First-principles data

PBEsol on HSE06 geometries run on tetragonal strontium titanium trioxide (I4/mcm), Mo-for-Ti substitution (Mo(Ti)), charge 0, spin 1, about C4h symmetry, nucleus: Ti with 6 O at 1.93 to 2.00 Å, 3.93 Å from the atom with the most spin, mean of 4 alike (remark: not checked against measurements; some of the distortion may be the host's own) finished: nuclear quadrupole coupling constant C_Q of ⁴⁷Ti = 3.01 MHz